Formula; Space group; Functional; Relative energy vs. the P42/m polymorph [meV per atom]
PtO; F-43m; MACE-MPA-0 (machine-learned potential); 791.4